{"compound": "LiF₃", "space_group": "No. 166", "method": "GGA-PBEsol", "remark": "doubtful: it relaxed to a cell whose proportions differ from the given one's by over 8%", "formation energy [eV per atom]": -1.27}
{"compound": "Ca₄TeSe₃", "space_group": "No. 221", "method": "GGA-PBEsol", "formation energy [eV per atom]": -1.91}
{"compound": "Cs₂Li₂SeTe", "space_group": "No. 99", "method": "vdW-DF", "formation energy [eV per atom]": -1.34}
{"compound": "In2Ga2Te5Se", "space_group": "Cm", "method": "rVV10", "formation energy [eV per atom]": -0.27}
{"compound": "Sc₄In₃N₇", "space_group": "No. 71", "method": "r²SCAN", "formation energy [eV per atom]": -1.19}
{"compound": "La₂Ga₃Ge", "space_group": "No. 25", "method": "r²SCAN", "formation energy [eV per atom]": -0.85}
{"compound": "Na₂AlGaS₄", "space_group": "No. 82", "method": "HSE", "formation energy [eV per atom]": -1.20}
{"compound": "MgSrF₂", "space_group": "No. 166", "method": "HSE", "formation energy [eV per atom]": -2.31}
{"compound": "Tl₂ZrBr₅I", "space_group": "No. 107", "method": "PET-MAD-S 1.6 (machine-learned potential)", "formation energy [eV per atom]": -1.44}
{"compound": "SbSCl", "space_group": "No. 156", "method": "HSE06+D3(BJ)", "formation energy [eV per atom]": -0.54}
{"compound": "Hf₃GeSn₂", "space_group": "No. 156", "method": "GGA-PBEsol", "formation energy [eV per atom]": 0.03}
{"compound": "RhInBr₆", "space_group": "No. 5", "method": "N12", "remark": "doubtful: it includes the strain energy of another functional's geometry", "formation energy [eV per atom]": -0.62}
{"compound": "Cu₂InAlTe₂Se₂", "space_group": "No. 1", "method": "GGA-PBEsol", "formation energy [eV per atom]": -0.37}
{"compound": "LaTi₂Ir₂", "space_group": "No. 139", "method": "MS2", "formation energy [eV per atom]": -0.71}
{"compound": "Sc₂RuPd", "space_group": "No. 123", "method": "GGA-PBEsol", "formation energy [eV per atom]": -0.80}
{"compound": "CdLaAg₂", "space_group": "No. 166", "method": "PET-OMAD-S (machine-learned potential)", "formation energy [eV per atom]": -0.22}